Calculated properties

* trigonal SrCaLaFe₃O₉ (P3m1, trigonal): BEEF-vdW (remark: doubtful: the cell and its end members may not have kept one structure) ΔH_mix relative to Sr₂LaFe₃O₉ (P3̄m1) and Ca₂LaFe₃O₉ (P3̄m1) 1.106 meV/atom